Task: estimate the r2SCAN+rVV10 result for a C atom (in C6H14NSi; bonded to 2 H and 2 C; one of 2 alike) of the adsorbed product of the step O-H* + SiMe3(NC4H8) → O-SiMe2(NC4H8)* + CH4 on amorphous SiO2 with 4.1 OH per nm² (coverage 0.69 per nm²) (remark: one small patch, and a learned potential made the glass; the surface is metastable, as it has a lower form; the product may have lower forms).
Answer: d(C–H) 1.09 Å, C-C bond distance 1.53 Å and height relative to the topmost heavy atom of the surface before adsorption -0.6 Å

Q: What does DD-r2SCAN give for Co_Si in diamond cubic silicon (most stable configuration of each charge state)?
A: The relaxation volume (charge state -2, electron reservoir at the VBM) is -2.5 Å³, the Ω_rel for q = -2 with EF at the conduction-band minimum is 3.0 Å³, the change in formation energy per unit tensile biaxial strain in the (001) plane for charge state -2 with the Fermi level at the valence band maximum is 19 meV/% and the strain derivative of the defect formation energy under uniaxial tension along [110], charge state -2, Fermi level at the VBM is 9 meV/%.

Q: What does rev-vdW-DF2 give for atomic C adlayer on Si-terminated tetragonal MoSi2(112) (cell cross-section 1.24 nm^2)?
A: The work function Φ at 0.8 nm⁻² is 4.67 eV and the average Bader charge per adsorbate at a coverage of 0.8 nm⁻² is -1.96 e.

Q: What does PBEsol (partly with r2SCAN force constants) + T-matrix and Boltzmann transport give for Mn_Ga in alpha-gallium nitride (1×10^20 uncharged defects per cm³, each with 4 unpaired electrons) (remark: the same calculation in r2SCAN missed its lab check; leaves out scattering by the defect's spin or reorientation; from a small supercell, whose images affect the defect strongly; sensitive to a small gap between the defect's levels)?
A: The mode-averaged phonon scattering rate at 1 THz due solely to defect-induced mass disorder is 0.0022 ns⁻¹, the mode-averaged phonon scattering rate at 1.5 THz due solely to defect-induced mass disorder is 0.011 ns⁻¹, the mode-averaged phonon scattering rate at 2 THz due solely to defect-induced mass disorder is 0.037 ns⁻¹, the mode-averaged phonon scattering rate at 3 THz due solely to defect-induced mass disorder is 0.22 ns⁻¹, the mode-averaged phonon scattering rate at 4 THz due solely to defect-induced mass disorder is 1.2 ns⁻¹ and the mode-averaged phonon scattering rate at 6 THz due solely to defect-induced mass disorder is 7.1 ns⁻¹.

Task: estimate the HISS result for the N_O defect in a-In-Ga-Zn-O with a cation ratio of In:Ga:Zn = 2:3:1 (threefold O site in the pristine host, with Ga at 1.83 Å and In at 2.01 and 2.33 Å) (remark: a learned potential made the glass; not checked against measurements, and a related check on crystals missed; a single hole may be bound too weakly; one site in one model).
Answer: U_eff 0.68 eV

Q: What does PBEsol (partly with r2SCAN force constants) + T-matrix and Boltzmann transport give for As_Al in α-alumina [R-3c] (1E20 defects/cm3 of charge -2, As relaxes away from the ideal site, no phonon scattering by carriers, direction-averaged) (remark: the same calculation in r2SCAN missed its lab check on dopants that give free carriers; the defect's scattering is probably a little low)?
A: The lattice thermal conductivity at 300 K with defect scattering from force-constant changes only is 25.6 W/(m·K).

Q: What does harmonic transition-state theory on r2SCAN+rVV10//rev-vdW-DF2 give for the reaction CH* → C* + H* on Si-terminated tetragonal WSi2(112) (remark: the same calculation in rev-vdW-DF2 missed its lab check on barriers; the surface itself rearranges)?
A: The base-10 logarithm of the forward reaction rate constant in s⁻¹ at 200 °C is -7.0, the base-10 logarithm of the forward reaction rate constant in s⁻¹ at 300 °C is -3.5, the base-10 logarithm of the forward reaction rate constant in s⁻¹ at 400 °C is -1.0 and the log10(k_rev/s⁻¹) at 300 °C, per site at unit coverages is 3.4.

Q: What does rev-vdW-DF2 give for the reaction CH3CHCH* → CH2CHCH* + H* on Al-terminated θ-CuAl2(001)?
A: The breaking C-H bond distance at the TS is 1.76 Å, the magnitude of the imaginary frequency at the transition state in the rigid-slab approximation is 678 cm-1, the Q_ads^TS (Bader, net) is -2.18 e and the ZPE correction to the forward barrier is -0.17 eV.

Q: What does LAK ΔSCF on r2SCAN geometries give for an O atom (neighbours In at 2.14 Å (which has 5 O), In at 2.19 Å (5 O), In at 2.24 Å (6 O), In at 2.28 Å (6 O)) in amorphous oxide of In and Zn in the atomic ratio 2:1 (sample 1, generated by quenching, no defect introduced) (remark: not checked against measurements; a learned potential made the glass)?
A: The O 1s core-level binding energy shift relative to the O average in the defect-free film is 0.10 eV.

Task: estimate the r2SCAN+rVV10 result for wurtzite GaN co-doped with Zn (12.5% of cation sites) and W (4.17% of cation sites) (σ = 0, single SQS configuration, Ga40Zn6W2N48) (remark: not checked against measurements).
Answer: thickness coupling coefficient kt² 1.6 %

Task: estimate the rev-vdW-DF2//r2SCAN+rVV10 result for the ligand transfer F* + SiCl(CH3)3 → Cl* + SiF(CH3)3, which hands Cl to a top La atom (originally bonded to 9 F) on LaF3(0001) facet (1.33 nm^2 surface supercell) (remark: r2SCAN+rVV10 missed its lab check on barriers).
Answer: activation energy from the adsorbed state 0.78 eV, ETS relative to the separated reactants 0.29 eV and barrier for the reverse step, starting from the adsorbed products 0.37 eV

Task: estimate the HSE06 on r2SCAN+rVV10 geometries result for In-doped wurtzite GaN with In on 33.3% of cation sites ((0001) film, biaxial strain ε = -1%, one Ga32In16N48 quasirandom cell, lowest-lying unconstrained +P to −P path found, 48 f.u.) (remark: not checked against measurements).
Answer: energy barrier for polarization reversal 104.2 meV per formula unit

Q: What does RPBE//rev-vdW-DF2 give for the loss of one H atom from adsorbed CH3N(CH3)CH2C(CH3)O to the Cu(111) surface, leaving CH3N(CH3)CH2C(CH2)O* and H* (remark: not checked against measurements)?
A: The surface reaction energy ΔE, each adsorbate in its own cell is 0.68 eV.

Task: estimate the transition-state theory on HSE06-D3(BJ)//r2SCAN+rVV10 result for the reaction HfCl4 → HfCl3* + Cl* at a full inhibitor layer of acetic acid (bound by AcOH + OH* → C2H3O2* + H2O; 5.7 per nm²) on model of the native oxide film on cobalt, wurtzite CoO(0001) with bridging OH at a surface density of 5.7 nm⁻² (surface cell area 1.40 nm², p = 10 Pa) (remark: not checked against measurements; an unconfirmed saddle; with estimated vibrations).
Answer: log10(k/s⁻¹) from the adsorbed state at 250 °C 1.9

Q: What does DFT (r2SCAN) give for a Zn atom (bonded to 4 O; 3.74 Å from the defect) at an O vacancy holding one H (charge -1; as H on metal; the missing O was bonded to 1 Ga and 2 Zn; nearest metals Zn at 1.9 Å, Ga at 2.0 Å, Zn at 2.1 Å, Ga at 2.6 Å and Zn at 2.9 Å) in InGaZnO4 in the amorphous state (remark: such values missed their lab check; a learned potential made the glass; metals trap two of the electrons, and in HSE06 such forms are almost never as stable as charge +1; includes a lasting rearrangement of the glass)?
A: The C_Q (e²qQ/h) of ⁶⁷Zn is 23.0 MHz and the quadrupolar asymmetry is 0.48.

Q: What does rev-vdW-DF2 give for the reaction Ru(cymene)(chd)(g) + (CH3)3CNH2(g) → Ru(s) + C6H6(g) + 13/2 C2H4(g) + HCN(g) (chd: 1,3-cyclohexadiene, cymene: p-cymene) (remark: this method missed its lab check, putting depositions too far uphill)?
A: The ΔE_elec of reaction is 6.40 eV, the ΔG_rxn (200 °C, each gas at 1 bar) is 0.61 eV, the ΔG_rxn (300 °C, each gas at 1 bar) is -0.46 eV and the ΔG_rxn (400 °C, each gas at 1 bar) is -1.52 eV.

Q: What does LAK + Boltzmann transport with a constant mean free path give for LuRuB2 [Pnma] (r2SCAN-optimized geometry with lattice parameters b < a < c) (remark: not checked against measurements)?
A: The [ρ(B) − ρ(0)]/ρ(0) (orbital, B ⊥ J, mean of three axes, Bλ = 100 T nm) is 2.2 %, the [ρ(B) − ρ(0)]/ρ(0) (orbital, B ⊥ J, mean of three axes, Bλ = 1000 T nm) is 61 %, the longitudinal orbital MR (three-axis average, field × mean free path = 100 T nm) is 1.1 % and the longitudinal orbital MR (three-axis average, field × mean free path = 1000 T nm) is 18 %.

Task: estimate the LAK + Boltzmann transport with a constant mean free path result for L12 VRh3 (r2SCAN-relaxed structure) (remark: the same calculation in r2SCAN missed its lab check).
Answer: apparent Hall density at T = 295 K based on the magnitude of the average RH 9.36 ×10²² cm⁻³ and carrier Hall mobility normalised to a mean free path of 1 nm at 295 K 0.709 cm²/(V s)

Task: estimate the RPBE-D3//r2SCAN+rVV10 result for SiH2(NHtBu)2 adsorbed on 4H-SiC(0001), with one OH on each top Si atom (0.56 intact molecules per nm²) (remark: not checked against measurements; an idealized termination).
Answer: adsorption energy (negative if bound) -0.65 eV

Task: estimate the PBEsol on r2SCAN+rVV10 geometries result for a substrate-free brookite-type TiO2 film ((111) orientation, 5 cation layers) (orientation given in the axes of a 9.2 × 5.4 × 5.1 Å cell, both faces clean) (remark: not checked against measurements).
Answer: specific surface energy (mean of both faces) 0.9 J/m² and size of the vacuum-level shift from one face to the other 0.00 eV

Task: estimate the DFT (r2SCAN) result for h-BN-like GaN with 8.33% Sc substitution on the cation sublattice, layers constrained to be planar (lattice-matched in plane to wurtzite (0001), biaxially strained by +2%, one SQS supercell (Ga44Sc4N48)) (remark: not checked against measurements).
Answer: a 3.277 Å and c 4.861 Å

Task: estimate the optB88-vdW//rev-vdW-DF2 result for N(CH3)2 adsorbed on Ni-terminated δ-Ni2Si(100) (axes b < a < c) (cell cross-section 1.05 nm^2) (remark: not checked against measurements).
Answer: coverage-dependent average formation energy per adsorbate, θ = 1.0 nm⁻², relative to CH4, NH3 and H2 in the gas phase 0.89 eV, coverage-dependent average formation energy per adsorbate, θ = 1.9 nm⁻², relative to CH4, NH3 and H2 in the gas phase 0.92 eV, coverage-dependent average formation energy per adsorbate, θ = 2.9 nm⁻², relative to CH4, NH3 and H2 in the gas phase 1.02 eV, coverage-dependent average formation energy per adsorbate, θ = 3.8 nm⁻², relative to CH4, NH3 and H2 in the gas phase 1.14 eV, coverage-dependent average formation energy per adsorbate, θ = 4.8 nm⁻², relative to CH4, NH3 and H2 in the gas phase 1.31 eV and coverage-dependent average formation energy per adsorbate, θ = 5.7 nm⁻², relative to CH4, NH3 and H2 in the gas phase 1.56 eV

Task: estimate the r2SCAN with HSE06 band edges result for Pt_i in zinc-blende gallium arsenide (at the chemical-potential limit giving the lowest formation energy, Δμ(Pt) = -0.94 eV (elemental reference)) (remark: a lower state may be missing; not checked against measurements).
Answer: formation energy in the +1 charge state with the Fermi level at the valence band maximum 2.61 eV, formation energy in the 0 charge state with the Fermi level at the valence band maximum 2.80 eV and defect formation energy with EF halfway between the VBM and CBM 2.80 eV

Task: estimate the PBE0-D3(BJ) result for the gas-phase reaction Si3H8 → SiH3SiH2 + SiH3 (remark: not checked against measurements).
Answer: reaction enthalpy at 298 K 305.3 kJ mol⁻¹ and entropy change of the reaction at 298 K and 1 bar 166 J/(mol K)